First-principles data

LiNbO3 in R3c, (10-11) surface, LiNbO3-type structure, 16.9 Å slab, relaxed in the 1×1 cell, a corrugated cut whose sides interlock by 0.60 Å, with O outermost on both sides by r2SCAN (remark: may depend on the slab's thickness; the slab may have begun to change phase, so it may depend on the thickness; may be a surface state) → IP (minimum of 2 distinct values) 6.81 eV, ionization potential, higher of its 2 distinct values 8.98 eV